Relaxed structures from a DFT study of the etch step *OH + *OH → *O + H2O(g) (H2O forming from OH and a neighbouring OH; once the site has reacted with 2 HF) on bare monoclinic WO3(001)

They can include metastable forms and reference structures, such as a clean host or a free molecule. Learned potentials proposed many of the starting structures, and made any amorphous part.

A slab (96 O and 32 W atoms), relaxed in r2SCAN+rVV10 with the first 64 atoms held:
128
Lattice="10.4162 0 0 -0.0416 10.4161 0 0 0 27.5" pbc="T T F"
O 4.424 1.112 6
O 9.318 1.441 6.007
O 9.612 6.32 6
O 4.089 6.649 6.007
W 4.149 1.048 7.661
W 9.277 1.123 7.662
O 8.126 4.812 7.746
O 2.88 4.854 7.699
W 4.048 6.331 7.662
W 9.336 6.256 7.661
O 2.897 10.02 7.746
O 8.067 10.062 7.699
O 2.665 2.281 7.782
O 5.561 5.127 7.781
O 7.852 7.489 7.782
O 0.332 10.335 7.781
O 7.856 2.3 8.171
O 0.109 2.528 8.24
O 5.28 2.561 8.194
O 0.368 5.108 8.168
O 2.628 7.508 8.171
O 5.297 7.737 8.24
O 0.051 7.769 8.194
O 5.555 10.316 8.168
W 1.564 3.659 8.407
W 6.673 3.763 8.408
W 6.751 8.867 8.407
W 1.444 8.971 8.408
O 9.296 0.739 9.964
O 3.805 1.02 9.976
O 4.067 5.947 9.964
O 8.992 6.228 9.976
O 1.916 3.687 10.095
O 6.723 4.072 10.104
O 7.103 8.895 10.095
O 1.494 9.28 10.104
W 4.215 0.994 11.665
W 9.344 1.102 11.664
O 0.459 2.131 11.727
O 5.624 2.179 11.666
O 8.207 2.538 11.728
O 0.05 4.708 11.725
W 9.402 6.202 11.665
W 4.115 6.31 11.664
O 5.646 7.339 11.727
O 0.395 7.387 11.666
O 2.979 7.746 11.728
O 5.237 9.916 11.725
O 3.039 2.491 12.233
O 5.211 4.751 12.222
O 2.626 5.152 12.223
O 8.226 7.699 12.233
O -0.018 9.959 12.222
O 7.813 10.36 12.223
W 1.601 3.622 12.293
W 6.707 3.693 12.293
O 7.883 5.107 12.284
W 6.788 8.83 12.293
W 1.478 8.902 12.293
O 2.654 10.315 12.284
O 4.554 1.029 13.857
O 9.432 1.367 13.868
O 9.741 6.237 13.857
O 4.203 6.575 13.868
O 6.737 3.255 13.977
O 1.204 3.589 13.988
O 1.508 8.463 13.977
O 6.391 8.797 13.988
W 9.461 0.923 15.551
W 4.154 0.988 15.551
O 2.725 2.134 15.617
O 3.064 4.721 15.557
O 8.32 4.674 15.614
O 5.74 5.085 15.627
W 4.233 6.131 15.551
W 9.341 6.196 15.551
O 7.912 7.342 15.617
O 3.091 9.882 15.614
O 8.251 9.929 15.557
O 0.511 10.294 15.628
O 7.97 2.088 16.113
O 5.296 2.491 16.125
O 0.486 5.127 16.113
O 2.741 7.296 16.112
O 0.067 7.7 16.125
O 5.674 10.335 16.114
O 0.133 2.444 16.182
W 6.819 3.515 16.182
W 1.539 3.621 16.181
O 5.32 7.651 16.182
W 1.59 8.723 16.182
W 6.727 8.829 16.181
O 9.447 0.547 17.737
O 3.841 0.924 17.746
O 4.218 5.754 17.737
O 9.029 6.131 17.747
O 1.949 3.606 17.871
O 6.88 3.88 17.882
O 7.137 8.813 17.871
O 1.652 9.088 17.882
W 9.504 0.854 19.434
W 4.19 0.96 19.435
W 4.275 6.062 19.434
W 9.377 6.168 19.436
O 5.643 2.089 19.606
O 0.414 7.297 19.606
O 5.66 7.267 19.65
O 0.472 2.06 19.65
O 8.313 2.315 19.679
O 0.155 4.718 19.685
O 3.084 7.523 19.679
O 5.343 9.926 19.682
O 3.087 2.336 20.058
O 5.38 4.697 20.061
O 2.817 5.017 20.107
O 8.274 7.544 20.059
O 0.151 9.906 20.061
O 8.005 10.225 20.106
W 6.899 3.493 20.182
W 1.608 3.575 20.184
O 8.062 4.973 20.152
W 1.67 8.701 20.181
W 6.795 8.784 20.183
O 2.834 10.181 20.151
O 6.85 3.177 21.837
O 1.336 3.503 21.846
O 1.621 8.386 21.837
O 6.521 8.712 21.845

A slab (1 F, 1 H, 96 O and 32 W atoms), relaxed in r2SCAN+rVV10 with the first 64 atoms held:
130
Lattice="10.4162 0 0 -0.0416 10.4161 0 0 0 27.5" pbc="T T F"
O 4.424 1.112 6
O 9.318 1.441 6.007
O 9.612 6.32 6
O 4.089 6.649 6.007
W 4.149 1.048 7.661
W 9.277 1.123 7.662
O 8.126 4.812 7.746
O 2.88 4.854 7.699
W 4.048 6.331 7.662
W 9.336 6.256 7.661
O 2.897 10.02 7.746
O 8.067 10.062 7.699
O 2.665 2.281 7.782
O 5.561 5.127 7.781
O 7.852 7.489 7.782
O 0.332 10.335 7.781
O 7.856 2.3 8.171
O 0.109 2.528 8.24
O 5.28 2.561 8.194
O 0.368 5.108 8.168
O 2.628 7.508 8.171
O 5.297 7.737 8.24
O 0.051 7.769 8.194
O 5.555 10.316 8.168
W 1.564 3.659 8.407
W 6.673 3.763 8.408
W 6.751 8.867 8.407
W 1.444 8.971 8.408
O 9.296 0.739 9.964
O 3.805 1.02 9.976
O 4.067 5.947 9.964
O 8.992 6.228 9.976
O 1.916 3.687 10.095
O 6.723 4.072 10.104
O 7.103 8.895 10.095
O 1.494 9.28 10.104
W 4.215 0.994 11.665
W 9.344 1.102 11.664
O 0.459 2.131 11.727
O 5.624 2.179 11.666
O 8.207 2.538 11.728
O 0.05 4.708 11.725
W 9.402 6.202 11.665
W 4.115 6.31 11.664
O 5.646 7.339 11.727
O 0.395 7.387 11.666
O 2.979 7.746 11.728
O 5.237 9.916 11.725
O 3.039 2.491 12.233
O 5.211 4.751 12.222
O 2.626 5.152 12.223
O 8.226 7.699 12.233
O -0.018 9.959 12.222
O 7.813 10.36 12.223
W 1.601 3.622 12.293
W 6.707 3.693 12.293
O 7.883 5.107 12.284
W 6.788 8.83 12.293
W 1.478 8.902 12.293
O 2.654 10.315 12.284
O 4.554 1.029 13.857
O 9.432 1.367 13.868
O 9.741 6.237 13.857
O 4.203 6.575 13.868
O 6.737 3.255 13.975
O 1.189 3.594 13.989
O 1.505 8.463 13.975
O 6.372 8.802 13.983
W 4.14 0.997 15.547
O 3.06 4.706 15.505
W 4.221 6.123 15.544
W 9.319 6.221 15.545
O 8.234 9.928 15.548
W 9.445 0.912 15.571
O 2.71 2.129 15.583
O 8.317 4.687 15.614
O 5.734 5.089 15.608
O 7.888 7.35 15.572
O 3.088 9.876 15.605
O 0.503 10.294 15.652
O 7.965 2.104 16.111
O 5.289 2.494 16.115
W 1.523 3.635 16.129
O 0.481 5.132 16.114
O 2.723 7.272 16.088
O 0.058 7.708 16.116
O 5.661 10.335 16.123
O 0.141 2.454 16.188
W 6.812 3.524 16.168
O 5.296 7.645 16.184
W 1.596 8.72 16.175
W 6.698 8.828 16.17
O 3.821 0.941 17.723
O 4.173 5.698 17.738
O 8.994 6.202 17.718
O 9.389 0.572 17.754
O 2.013 3.64 17.826
O 6.847 3.933 17.858
O 7.117 8.771 17.853
O 1.708 9.043 17.875
O 0.585 2.045 19.293
W 4.196 0.984 19.407
W 4.228 5.959 19.444
W 9.359 6.214 19.405
W 9.438 0.773 19.508
O 8.333 2.385 19.486
O 0.144 4.691 19.509
O 5.676 2.062 19.557
O 0.439 7.25 19.627
O 5.64 7.209 19.649
O 5.311 9.898 19.65
O 3.108 7.485 19.735
W 1.511 3.479 19.886
O 0.179 9.837 19.909
O 3.116 2.361 20.01
O 8.278 7.578 20.034
O 7.93 10.199 20.009
W 6.971 3.468 20.114
O 5.382 4.662 20.058
O 2.761 4.95 20.078
O 8.091 4.999 20.147
W 6.696 8.712 20.147
O 2.844 10.189 20.146
W 1.712 8.695 20.174
F 9.727 1.363 21.392
O 1.027 3.218 21.621
H 0.345 2.5 21.788
O 6.955 3.094 21.759
O 1.6 8.434 21.836
O 6.471 8.688 21.817

A slab (1 F, 1 H, 96 O and 32 W atoms), relaxed in r2SCAN+rVV10 with the first 64 atoms held:
130
Lattice="10.4162 0 0 -0.0416 10.4161 0 0 0 27.5" pbc="T T F"
O 4.424 1.112 6
O 9.318 1.441 6.007
O 9.612 6.32 6
O 4.089 6.649 6.007
W 4.149 1.048 7.661
W 9.277 1.123 7.662
O 8.126 4.812 7.746
O 2.88 4.854 7.699
W 4.048 6.331 7.662
W 9.336 6.256 7.661
O 2.897 10.02 7.746
O 8.067 10.062 7.699
O 2.665 2.281 7.782
O 5.561 5.127 7.781
O 7.852 7.489 7.782
O 0.332 10.335 7.781
O 7.856 2.3 8.171
O 0.109 2.528 8.24
O 5.28 2.561 8.194
O 0.368 5.108 8.168
O 2.628 7.508 8.171
O 5.297 7.737 8.24
O 0.051 7.769 8.194
O 5.555 10.316 8.168
W 1.564 3.659 8.407
W 6.673 3.763 8.408
W 6.751 8.867 8.407
W 1.444 8.971 8.408
O 9.296 0.739 9.964
O 3.805 1.02 9.976
O 4.067 5.947 9.964
O 8.992 6.228 9.976
O 1.916 3.687 10.095
O 6.723 4.072 10.104
O 7.103 8.895 10.095
O 1.494 9.28 10.104
W 4.215 0.994 11.665
W 9.344 1.102 11.664
O 0.459 2.131 11.727
O 5.624 2.179 11.666
O 8.207 2.538 11.728
O 0.05 4.708 11.725
W 9.402 6.202 11.665
W 4.115 6.31 11.664
O 5.646 7.339 11.727
O 0.395 7.387 11.666
O 2.979 7.746 11.728
O 5.237 9.916 11.725
O 3.039 2.491 12.233
O 5.211 4.751 12.222
O 2.626 5.152 12.223
O 8.226 7.699 12.233
O -0.018 9.959 12.222
O 7.813 10.36 12.223
W 1.601 3.622 12.293
W 6.707 3.693 12.293
O 7.883 5.107 12.284
W 6.788 8.83 12.293
W 1.478 8.902 12.293
O 2.654 10.315 12.284
O 4.554 1.029 13.857
O 9.432 1.367 13.868
O 9.741 6.237 13.857
O 4.203 6.575 13.868
O 6.739 3.24 13.973
O 1.198 3.603 13.986
O 1.516 8.451 13.979
O 6.388 8.807 13.985
W 9.477 0.92 15.545
W 4.142 1 15.547
W 9.316 6.189 15.544
O 8.263 9.921 15.545
O 2.716 2.144 15.583
O 3.059 4.74 15.586
O 8.323 4.652 15.578
O 5.752 5.082 15.606
W 4.262 6.131 15.573
O 7.9 7.337 15.597
O 3.092 9.888 15.607
O 0.524 10.297 15.561
O 7.963 2.061 16.125
O 5.29 2.505 16.125
O 0.471 5.131 16.133
O 2.734 7.319 16.137
O 0.06 7.705 16.106
W 1.58 8.716 16.128
O 5.675 10.352 16.107
O 0.119 2.446 16.154
W 6.832 3.496 16.171
W 1.531 3.632 16.164
O 5.324 7.67 16.169
W 6.729 8.855 16.169
O 9.53 0.496 17.732
O 3.84 0.957 17.721
O 8.969 6.133 17.713
O 4.298 5.795 17.755
O 1.575 9.166 17.84
O 1.924 3.534 17.85
O 6.928 3.89 17.861
O 7.16 8.856 17.852
O 3.093 7.641 19.268
W 9.561 0.777 19.437
W 4.22 1.03 19.404
W 9.373 6.2 19.391
O 5.709 2.086 19.502
W 4.366 6.018 19.509
O 0.445 7.27 19.453
O 5.744 7.291 19.532
O 8.393 2.303 19.63
O 0.118 4.693 19.647
O 0.516 1.998 19.703
O 5.329 9.952 19.726
O 2.769 5.015 19.895
W 1.786 8.683 19.883
O 5.433 4.636 19.997
O 8.318 7.567 20.036
O 2.8 10.211 20.048
O 3.139 2.365 20.059
W 7.008 3.456 20.136
W 1.585 3.601 20.134
O 0.173 9.813 20.074
O 8.021 10.233 20.09
O 8.077 4.981 20.159
W 6.77 8.786 20.155
F 4.061 6.613 21.379
O 1.959 8.094 21.602
O 6.901 3.099 21.782
O 1.386 3.603 21.81
H 2.716 7.472 21.788
O 6.526 8.673 21.817

A slab (2 F, 2 H, 96 O and 32 W atoms), relaxed in r2SCAN+rVV10 with the first 64 atoms held:
132
Lattice="10.4162 0 0 -0.0416 10.4161 0 0 0 27.5" pbc="T T F"
O 4.424 1.112 6
O 9.318 1.441 6.007
O 9.612 6.32 6
O 4.089 6.649 6.007
W 4.149 1.048 7.661
W 9.277 1.123 7.662
O 8.126 4.812 7.746
O 2.88 4.854 7.699
W 4.048 6.331 7.662
W 9.336 6.256 7.661
O 2.897 10.02 7.746
O 8.067 10.062 7.699
O 2.665 2.281 7.782
O 5.561 5.127 7.781
O 7.852 7.489 7.782
O 0.332 10.335 7.781
O 7.856 2.3 8.171
O 0.109 2.528 8.24
O 5.28 2.561 8.194
O 0.368 5.108 8.168
O 2.628 7.508 8.171
O 5.297 7.737 8.24
O 0.051 7.769 8.194
O 5.555 10.316 8.168
W 1.564 3.659 8.407
W 6.673 3.763 8.408
W 6.751 8.867 8.407
W 1.444 8.971 8.408
O 9.296 0.739 9.964
O 3.805 1.02 9.976
O 4.067 5.947 9.964
O 8.992 6.228 9.976
O 1.916 3.687 10.095
O 6.723 4.072 10.104
O 7.103 8.895 10.095
O 1.494 9.28 10.104
W 4.215 0.994 11.665
W 9.344 1.102 11.664
O 0.459 2.131 11.727
O 5.624 2.179 11.666
O 8.207 2.538 11.728
O 0.05 4.708 11.725
W 9.402 6.202 11.665
W 4.115 6.31 11.664
O 5.646 7.339 11.727
O 0.395 7.387 11.666
O 2.979 7.746 11.728
O 5.237 9.916 11.725
O 3.039 2.491 12.233
O 5.211 4.751 12.222
O 2.626 5.152 12.223
O 8.226 7.699 12.233
O -0.018 9.959 12.222
O 7.813 10.36 12.223
W 1.601 3.622 12.293
W 6.707 3.693 12.293
O 7.883 5.107 12.284
W 6.788 8.83 12.293
W 1.478 8.902 12.293
O 2.654 10.315 12.284
O 4.554 1.029 13.857
O 9.432 1.367 13.868
O 9.741 6.237 13.857
O 4.203 6.575 13.868
O 6.751 3.233 13.971
O 1.206 3.596 13.987
O 1.522 8.436 13.976
O 6.383 8.801 13.983
W 9.486 0.909 15.539
W 9.322 6.184 15.539
O 8.277 9.911 15.52
O 0.537 10.297 15.54
W 4.154 0.987 15.577
O 2.73 2.137 15.623
O 8.342 4.639 15.567
O 3.072 4.732 15.589
O 5.764 5.081 15.57
W 4.277 6.12 15.567
O 7.891 7.314 15.559
O 3.102 9.871 15.604
O 7.976 2.054 16.143
O 0.128 2.444 16.147
O 5.312 2.504 16.11
O 0.481 5.134 16.106
O 2.735 7.304 16.147
O 0.054 7.705 16.08
W 1.589 8.704 16.098
W 6.746 8.833 16.147
O 5.703 10.332 16.11
W 6.847 3.491 16.151
W 1.534 3.631 16.163
O 5.328 7.659 16.177
O 9.554 0.493 17.713
O 3.927 0.948 17.748
O 8.984 6.15 17.708
O 6.922 3.946 17.83
O 4.343 5.758 17.761
O 7.266 8.787 17.808
O 1.536 9.154 17.811
O 1.873 3.595 17.863
O 2.69 7.212 19.204
W 9.403 0.911 19.381
O 7.93 2.005 19.41
W 9.312 6.259 19.398
O 5.411 7.621 19.402
O 5.738 10.298 19.428
W 4.199 1.103 19.508
O 5.32 2.545 19.471
W 4.365 6.075 19.498
O 0.037 7.741 19.501
O 0.066 2.385 19.678
O 0.423 5.133 19.69
W 1.759 8.594 19.796
O 3.098 9.8 19.806
O 2.633 2.035 19.927
O 3.096 4.686 19.965
O 8.382 4.679 20.037
W 6.715 8.88 20.038
W 6.922 3.521 20.067
W 1.56 3.665 20.121
O 5.758 5.039 20.068
O 7.952 7.265 20.068
O 8.39 9.93 20.112
O 0.579 10.366 20.171
H 1.297 0.639 20.33
F 3.984 6.677 21.33
F 4.483 0.895 21.379
O 1.82 8.11 21.565
O 6.896 3.097 21.699
O 6.329 8.877 21.677
O 1.345 3.63 21.795
H 2.601 7.596 21.878

A slab (2 F, 2 H, 96 O and 32 W atoms), relaxed in r2SCAN+rVV10 with the first 64 atoms held:
132
Lattice="10.4162 0 0 -0.0416 10.4161 0 0 0 27.5" pbc="T T F"
O 4.424 1.112 6
O 9.318 1.441 6.007
O 9.612 6.32 6
O 4.089 6.649 6.007
W 4.149 1.048 7.661
W 9.277 1.123 7.662
O 8.126 4.812 7.746
O 2.88 4.854 7.699
W 4.048 6.331 7.662
W 9.336 6.256 7.661
O 2.897 10.02 7.746
O 8.067 10.062 7.699
O 2.665 2.281 7.782
O 5.561 5.127 7.781
O 7.852 7.489 7.782
O 0.332 10.335 7.781
O 7.856 2.3 8.171
O 0.109 2.528 8.24
O 5.28 2.561 8.194
O 0.368 5.108 8.168
O 2.628 7.508 8.171
O 5.297 7.737 8.24
O 0.051 7.769 8.194
O 5.555 10.316 8.168
W 1.564 3.659 8.407
W 6.673 3.763 8.408
W 6.751 8.867 8.407
W 1.444 8.971 8.408
O 9.296 0.739 9.964
O 3.805 1.02 9.976
O 4.067 5.947 9.964
O 8.992 6.228 9.976
O 1.916 3.687 10.095
O 6.723 4.072 10.104
O 7.103 8.895 10.095
O 1.494 9.28 10.104
W 4.215 0.994 11.665
W 9.344 1.102 11.664
O 0.459 2.131 11.727
O 5.624 2.179 11.666
O 8.207 2.538 11.728
O 0.05 4.708 11.725
W 9.402 6.202 11.665
W 4.115 6.31 11.664
O 5.646 7.339 11.727
O 0.395 7.387 11.666
O 2.979 7.746 11.728
O 5.237 9.916 11.725
O 3.039 2.491 12.233
O 5.211 4.751 12.222
O 2.626 5.152 12.223
O 8.226 7.699 12.233
O -0.018 9.959 12.222
O 7.813 10.36 12.223
W 1.601 3.622 12.293
W 6.707 3.693 12.293
O 7.883 5.107 12.284
W 6.788 8.83 12.293
W 1.478 8.902 12.293
O 2.654 10.315 12.284
O 4.554 1.029 13.857
O 9.432 1.367 13.868
O 9.741 6.237 13.857
O 4.203 6.575 13.868
O 6.748 3.229 13.971
O 1.196 3.595 13.984
O 1.529 8.443 13.978
O 6.391 8.796 13.985
W 9.485 0.907 15.54
W 4.146 0.994 15.542
O 2.705 2.119 15.548
O 8.268 9.913 15.535
O 0.534 10.297 15.536
O 8.337 4.64 15.586
O 3.079 4.724 15.577
O 5.768 5.086 15.569
W 4.272 6.117 15.565
W 9.33 6.177 15.575
O 7.912 7.327 15.631
O 3.112 9.87 15.579
O 7.96 2.053 16.141
O 5.282 2.51 16.096
W 6.834 3.488 16.147
W 1.541 3.608 16.146
O 0.508 5.118 16.12
O 0.083 7.715 16.095
W 1.6 8.713 16.103
O 5.684 10.35 16.085
O 0.113 2.441 16.155
O 2.744 7.31 16.156
O 5.328 7.664 16.169
W 6.73 8.848 16.161
O 9.544 0.46 17.709
O 3.853 0.956 17.703
O 9.11 6.132 17.737
O 1.987 3.46 17.817
O 6.86 3.911 17.833
O 4.341 5.76 17.752
O 1.612 9.237 17.808
O 7.127 8.889 17.852
O 0.573 7.318 19.243
O 3.232 7.672 19.213
W 9.469 0.872 19.384
W 4.234 1.036 19.387
O 8.425 2.371 19.394
O 0.145 4.563 19.423
O 5.756 2.039 19.459
W 4.357 5.969 19.506
W 9.485 6.234 19.482
O 5.801 7.219 19.552
O 0.562 1.862 19.743
O 2.757 5.022 19.834
W 1.876 8.645 19.772
O 5.307 9.92 19.753
O 8.389 7.684 19.911
O 3.188 2.377 20.048
O 5.393 4.57 20.048
O 8.036 4.998 20.019
O 2.753 10.243 19.994
W 6.993 3.508 20.056
W 1.559 3.575 20.057
W 6.755 8.748 20.116
O 8.017 10.282 20.073
O 0.061 9.702 20.194
H 9.809 9.031 20.436
F 9.999 6.19 21.324
F 4.064 6.582 21.356
O 1.972 8.069 21.498
O 7.052 3.049 21.682
O 1.323 3.643 21.725
H 2.653 7.406 21.775
O 6.585 8.625 21.787

A slab (2 F, 2 H, 96 O and 32 W atoms), relaxed in r2SCAN+rVV10 with the first 64 atoms held:
132
Lattice="10.4162 0 0 -0.0416 10.4161 0 0 0 27.5" pbc="T T F"
O 4.42 1.11 6
O 9.32 1.44 6.01
O 9.61 6.32 6
O 4.09 6.65 6.01
W 4.15 1.05 7.66
W 9.28 1.12 7.66
O 2.88 4.85 7.7
O 8.13 4.81 7.75
W 4.05 6.33 7.66
W 9.34 6.26 7.66
O 2.9 10.02 7.75
O 8.07 10.06 7.7
O 2.66 2.28 7.78
O 5.56 5.13 7.78
O 7.85 7.49 7.78
O 0.33 10.33 7.78
O 7.86 2.3 8.17
O 0.11 2.53 8.24
O 5.28 2.56 8.19
O 0.37 5.11 8.17
O 2.63 7.51 8.17
O 5.3 7.74 8.24
O 0.05 7.77 8.19
O 5.56 10.32 8.17
W 1.56 3.66 8.41
W 6.67 3.76 8.41
W 6.75 8.87 8.41
W 1.44 8.97 8.41
O 9.3 0.74 9.96
O 3.8 1.02 9.98
O 4.07 5.95 9.96
O 8.99 6.23 9.98
O 1.92 3.69 10.1
O 6.72 4.07 10.1
O 7.1 8.89 10.1
O 1.49 9.28 10.1
W 4.21 0.99 11.66
W 9.34 1.1 11.66
O 0.46 2.13 11.73
O 5.62 2.18 11.67
O 8.21 2.54 11.73
O 0.05 4.71 11.72
W 9.4 6.2 11.66
W 4.12 6.31 11.66
O 5.65 7.34 11.73
O 0.4 7.39 11.67
O 2.98 7.75 11.73
O 5.24 9.92 11.72
O 3.04 2.49 12.23
O 5.21 4.75 12.22
O 2.63 5.15 12.22
O 8.23 7.7 12.23
O -0.02 9.96 12.22
O 7.81 10.36 12.22
W 1.6 3.62 12.29
W 6.71 3.69 12.29
O 7.88 5.11 12.28
W 6.79 8.83 12.29
W 1.48 8.9 12.29
O 2.65 10.32 12.28
O 4.55 1.03 13.86
O 9.43 1.37 13.87
O 9.74 6.24 13.86
O 4.2 6.57 13.87
O 6.739 3.228 13.967
O 1.199 3.593 13.983
O 1.521 8.454 13.981
O 6.387 8.791 13.98
W 9.471 0.906 15.539
W 4.149 0.986 15.548
O 8.267 9.905 15.503
O 0.532 10.299 15.549
O 2.711 2.116 15.569
O 8.336 4.628 15.557
O 3.073 4.721 15.572
O 5.766 5.083 15.569
W 4.267 6.112 15.573
W 9.324 6.161 15.569
O 7.911 7.317 15.627
O 3.107 9.87 15.588
O 7.951 2.052 16.126
O 5.28 2.507 16.122
W 6.826 3.491 16.15
O 0.505 5.119 16.121
O 2.73 7.317 16.139
O 0.075 7.715 16.111
W 1.584 8.714 16.105
W 6.732 8.841 16.149
O 5.691 10.35 16.076
O 0.111 2.443 16.151
W 1.539 3.603 16.151
O 5.327 7.666 16.169
O 9.497 0.48 17.675
O 3.872 0.903 17.73
O 4.311 5.77 17.73
O 9.069 6.077 17.726
O 1.98 3.459 17.824
O 6.898 3.929 17.829
O 7.163 8.896 17.829
O 1.613 9.241 17.828
O 0.605 7.258 19.114
O 3.265 7.669 19.206
W 9.44 0.869 19.357
W 4.303 1.011 19.403
O 5.771 2.047 19.438
O 8.428 2.397 19.396
W 9.555 6.219 19.425
O 0.167 4.553 19.462
W 4.336 5.961 19.505
O 5.856 7.199 19.467
O 0.554 1.847 19.736
W 1.903 8.665 19.739
O 5.338 9.896 19.743
O 2.778 4.98 19.849
O 8.466 7.688 19.89
O 5.421 4.572 20.001
O 3.186 2.324 20.058
W 1.581 3.51 20.073
W 7.03 3.555 20.067
O 8.091 5.02 20.099
W 6.788 8.676 20.078
O 0.037 9.69 20.053
O 2.803 10.183 20.111
O 8.012 10.289 20.055
H 9.794 9.005 20.287
F 10.151 6.307 21.335
F 4.181 6.593 21.291
O 1.614 7.983 21.397
H 0.946 7.26 21.6
O 7.031 3.055 21.682
O 1.347 3.589 21.74
O 6.612 8.54 21.748

A slab (2 F, 2 H, 96 O and 32 W atoms), relaxed in r2SCAN+rVV10 with the first 64 atoms held:
132
Lattice="10.4162 0 0 -0.0416 10.4161 0 0 0 30" pbc="T T F"
O 4.42 1.11 6
O 9.32 1.44 6.01
O 9.61 6.32 6
O 4.09 6.65 6.01
W 4.15 1.05 7.66
W 9.28 1.12 7.66
O 2.88 4.85 7.7
O 8.13 4.81 7.75
W 4.05 6.33 7.66
W 9.34 6.26 7.66
O 2.9 10.02 7.75
O 8.07 10.06 7.7
O 2.66 2.28 7.78
O 5.56 5.13 7.78
O 7.85 7.49 7.78
O 0.33 10.33 7.78
O 7.86 2.3 8.17
O 0.11 2.53 8.24
O 5.28 2.56 8.19
O 0.37 5.11 8.17
O 2.63 7.51 8.17
O 5.3 7.74 8.24
O 0.05 7.77 8.19
O 5.56 10.32 8.17
W 1.56 3.66 8.41
W 6.67 3.76 8.41
W 6.75 8.87 8.41
W 1.44 8.97 8.41
O 9.3 0.74 9.96
O 3.8 1.02 9.98
O 4.07 5.95 9.96
O 8.99 6.23 9.98
O 1.92 3.69 10.1
O 6.72 4.07 10.1
O 7.1 8.89 10.1
O 1.49 9.28 10.1
W 4.21 0.99 11.66
W 9.34 1.1 11.66
O 0.46 2.13 11.73
O 5.62 2.18 11.67
O 8.21 2.54 11.73
O 0.05 4.71 11.72
W 9.4 6.2 11.66
W 4.12 6.31 11.66
O 5.65 7.34 11.73
O 0.4 7.39 11.67
O 2.98 7.75 11.73
O 5.24 9.92 11.72
O 3.04 2.49 12.23
O 5.21 4.75 12.22
O 2.63 5.15 12.22
O 8.23 7.7 12.23
O -0.02 9.96 12.22
O 7.81 10.36 12.22
W 1.6 3.62 12.29
W 6.71 3.69 12.29
O 7.88 5.11 12.28
W 6.79 8.83 12.29
W 1.48 8.9 12.29
O 2.65 10.32 12.28
O 4.55 1.03 13.86
O 9.43 1.37 13.87
O 9.74 6.24 13.86
O 4.2 6.57 13.87
O 6.739 3.228 13.967
O 1.199 3.593 13.983
O 1.521 8.454 13.981
O 6.387 8.791 13.98
W 9.471 0.906 15.54
W 4.15 0.985 15.548
O 8.267 9.906 15.503
O 0.532 10.299 15.549
O 2.711 2.116 15.57
O 8.336 4.628 15.557
O 3.073 4.722 15.573
O 5.766 5.083 15.569
W 4.266 6.112 15.573
W 9.324 6.16 15.569
O 7.911 7.318 15.627
O 3.107 9.87 15.588
O 7.952 2.052 16.126
O 5.28 2.507 16.122
W 6.825 3.491 16.149
O 0.505 5.119 16.121
O 2.73 7.318 16.139
O 0.075 7.715 16.112
W 1.584 8.714 16.104
W 6.732 8.841 16.149
O 5.691 10.35 16.076
O 0.111 2.443 16.151
W 1.539 3.602 16.151
O 5.328 7.666 16.169
O 9.498 0.481 17.675
O 3.871 0.904 17.73
O 4.312 5.77 17.731
O 9.069 6.076 17.726
O 1.98 3.46 17.824
O 6.897 3.93 17.829
O 7.163 8.896 17.83
O 1.613 9.242 17.828
O 0.603 7.258 19.114
O 3.264 7.668 19.206
W 9.441 0.871 19.357
W 4.302 1.012 19.402
O 5.771 2.047 19.435
O 8.428 2.398 19.393
W 9.554 6.219 19.425
O 0.166 4.554 19.463
W 4.34 5.963 19.505
O 5.856 7.2 19.468
O 0.554 1.849 19.735
W 1.902 8.665 19.739
O 5.338 9.897 19.743
O 2.779 4.981 19.849
O 8.465 7.688 19.89
O 5.421 4.572 20.002
O 3.187 2.325 20.058
W 1.583 3.515 20.074
W 7.03 3.554 20.065
O 8.091 5.02 20.099
W 6.79 8.679 20.079
O 0.037 9.691 20.054
O 2.803 10.182 20.111
O 8.012 10.291 20.055
H 9.794 9.007 20.288
F 10.15 6.308 21.336
F 4.181 6.593 21.292
O 1.613 7.982 21.396
H 0.944 7.259 21.599
O 7.032 3.051 21.679
O 1.349 3.591 21.74
O 6.613 8.544 21.749
